Computed values

At the transition-state theory on HSE06-D3(BJ)//r²SCAN+rVV10 level, the reaction Ru(acac)(CO)2* + H2 → RuH(CO)2* + Hacac on methylated amorphous SiO2 (a model of SiOCH), with 2.8 Si-CH3 and 1.4 OH per nm², carrying the product of O-H* + Ru(acac)2(CO)2 → O-Ru(acac)(CO)2* + Hacac (lateral cell area 1.45 nm², under 10 Pa of gas) (remark: not checked against measurements; one patch of a glass that a learned potential made; the slab may have a lower form) shows a log10 of the net rate per site in s⁻¹, ignoring competing reactions (150 °C) of -3.5, a log10 of the net rate per site in s⁻¹, ignoring competing reactions (250 °C) of -2.4, a log10 of the net rate per site in s⁻¹, ignoring competing reactions (350 °C) of -1.7 and a log10 of the net rate per site in s⁻¹, ignoring competing reactions (450 °C) of -1.1.

According to r²SCAN+rVV10, the reaction [C5H8N]* + Ru(tmm)(CO)3 → [C5H8N]Ru(tmm)(CO)2* + CO (Ru(tmm)(CO)3 = tricarbonyl(trimethylenemethane)ruthenium) at a full inhibitor layer of pentanenitrile (bound by BuCN → C5H8N* + ½ H2; 2.8 per nm²), less one molecule per cell, on bare TiN(100) slab (1.78 nm² supercell) (remark: not checked against measurements) has a reaction energy (from the separated reactants to the adsorbed products) of 0.64 eV and a reaction energy (from the separated reactants to the separated products) of 0.43 eV.

According to transition-state theory on optB88-vdW//r²SCAN+rVV10, the reaction Mo(NtBu)2(NMe2)2 → Mo(NtBu)2(NMe2)* + NMe2* (Mo(NtBu)2(NMe2)2 = bis(tert-butylimido)bis(dimethylamido)molybdenum) at a full inhibitor layer of aniline (bound by aniline → C6H6N* + ½ H2; 2.7 per nm²), less one molecule per cell, on clean W(110) surface (lateral cell area 1.48 nm², under 10 Pa of gas) (remark: not checked against measurements; an unconfirmed saddle; with estimated vibrations) has a log10 of the rate constant of the reaction from the adsorbed state in s⁻¹ (250 °C) of -1.0.

At the transition-state theory on rev-vdW-DF2//r²SCAN+rVV10 level, the reaction C7H5O* + H2 → benzaldehyde + H* at a full inhibitor layer of benzaldehyde (bound by benzaldehyde → C7H5O* + ½ H2; 2.5 per nm²) on clean Ru(0001) surface (lateral cell area 1.57 nm², under 10 Pa of gas) (remark: r2SCAN+rVV10 missed its lab check on layers' densities and losses; includes a rearrangement of the surface) shows a Arrhenius activation energy of the reaction from the adsorbed state (250 °C) of 0.04 eV and a log10 of the rate constant of the reaction from the adsorbed state in s⁻¹ (250 °C) of 12.3.

According to transition-state theory on rev-vdW-DF2//r²SCAN+rVV10, the reaction [C2H3O2]* + HfCp(OMe)3 → OMe* + [C2H3O2]Hf(C5H5)(OMe)2* (HfCp(OMe)3 = (cyclopentadienyl)trimethoxohafnium) at a full inhibitor layer of acetic acid (bound by AcOH + OH* → C2H3O2* + H2O; 6.7 per nm²), less one molecule per cell, on a-HfO2 slab with 6.7 surface OH per nm² (lateral cell area 1.19 nm², under 10 Pa of gas) (remark: not checked against measurements; a higher saddle may lie on the way; an unconfirmed saddle; one patch of a glass that a learned potential made; with estimated vibrations) has a log10 of the rate constant of the reaction from the adsorbed state in s⁻¹ (250 °C) of -4.7.

At the transition-state theory on r²SCAN+rVV10 level, tricarbonyl(trimethylenemethane)ruthenium adsorbed on a full inhibitor layer of (dimethylamino)dimethyl(octyl)silane (bound by SiMe2(nOct)(NMe2) → SiC12H28N* + ½ H2; 1.3 per nm²), less one molecule per cell, on clean Cu(111) surface (lateral cell area 1.48 nm², under 10 Pa of gas) (remark: not checked against measurements; with estimated vibrations) shows a log10 of the equilibrium fractional coverage by the intact molecule, ignoring reactions (250 °C) of -1.9.

According to transition-state theory on rev-vdW-DF2//r²SCAN+rVV10, the reaction O-H* + MoCl5 → O-MoCl4* + HCl at a full inhibitor layer of benzoic acid (bound by PhCOOH + OH* → C7H5O2* + H2O; 4.5 per nm²), less one molecule per cell, on a-Al2O3 slab with 7.2 surface OH per nm² (lateral cell area 1.11 nm², under 10 Pa of gas) (remark: not checked against measurements; an unconfirmed saddle; one patch of a glass that a learned potential made; other bonds change too; the slab has a lower form; with estimated vibrations) has a log10 of the net rate per site in s⁻¹, ignoring competing reactions (250 °C) of -2.4, a log10 of the net rate per site in s⁻¹, ignoring competing reactions (400 °C) of -2.2 and a log10 of the net rate per site in s⁻¹, ignoring competing reactions (550 °C) of -2.0.

At the rev-vdW-DF2//r²SCAN+rVV10 level, the reaction C4H10O3P* + H2O → BuPO3H2 + OH* at a full inhibitor layer of butylphosphonic acid (bound by BuPO3H2 → PC4H10O3* + ½ H2; 5.2 per nm²) on bare cubic TaN(100), distorted (1.54 nm² cell) (remark: r2SCAN+rVV10 missed its lab check on layers' densities and losses; a structure isn't fully relaxed; its electronic state is in doubt; other bonds change too; the ideal slab's distortion is peculiar to this cell; the reference surface relaxed to a lower form) shows a reaction energy (from the separated reactants to the separated products) of 2.45 eV and a desorption energy of the gaseous product of 2.32 eV.

According to transition-state theory on r²SCAN+rVV10, the reaction O-H* + Ru(EtCp)2 → O-Ru(EtCp)* + EtCpH (Ru(EtCp)2 = bis(ethylcyclopentadienyl)ruthenium) at a full inhibitor layer of aniline (bound by aniline + OH* → C6H6N* + H2O; 2.7 per nm²), less one molecule per cell, on amorphous MoO3 with 4.1 OH/nm² (model of the native oxide on Mo) (lateral cell area 1.46 nm², under 10 Pa of gas) (remark: not checked against measurements; an unconfirmed saddle; one patch of a glass that a learned potential made; with estimated vibrations) has a Arrhenius activation energy of the reaction from the adsorbed state (250 °C) of 0.29 eV, a log10 of the prefactor of the reaction from the adsorbed state in s⁻¹ (250 °C) of 12.9, a log10 of the rate constant of the reaction from the adsorbed state in s⁻¹ (250 °C) of 10.1 and a log10 of the reaction probability per collision (250 °C) of -11.5.